Calculated properties

We ran PBEsol on tetragonal Pd2PtZr in P4/mmm and found that its phonon-limited resistivity at 300 K is 12 μΩ cm.

We ran PBEsol on tetragonal AuGeLaZn2 in I4mm and found that its phonon-limited resistivity at 300 K is 25 μΩ cm.

We ran PBEsol on ZrNb2WP4 in Pmm2 (on the lattice of TaNb2WP4) and found that its phonon-limited resistivity at 300 K is 43 μΩ cm.

When Ga2InSb2 in P-3m1 is calculated with PBEsol, the phonon-limited resistivity at 300 K is 35 μΩ cm.

When cubic MgPtScZn in F-43m is calculated with PBEsol, the phonon-limited resistivity at 300 K is 16 μΩ cm.

When tetragonal LaNPtSi in P4/nmm is calculated with r2SCAN, the phonon-limited resistivity at 300 K is 37 μΩ cm.

When WRu3 in P63/mmc is calculated with PBEsol, the phonon-limited resistivity at 300 K is 23 μΩ cm.

We ran r2SCAN on trigonal ordered Ti1.5Zr0.5CAs in P3m1 and found that its phonon-limited resistivity at 300 K is 59 μΩ cm.